DFT results

According to RPBE, defect-free fcc Cu (pulled normal to (-1-15) at 0 K with the lateral lattice held and no shear, in its smallest cell, which allows no slip, tension positive) has a normal stress (at 0% strain) of -0.1 GPa, a normal stress (at 3% strain) of 4.2 GPa, a normal stress (at 6% strain) of 7.8 GPa, a normal stress (at 9% strain) of 10.8 GPa, a normal stress (at 12% strain) of 13.2 GPa and a normal stress (at 15% strain) of 15.1 GPa.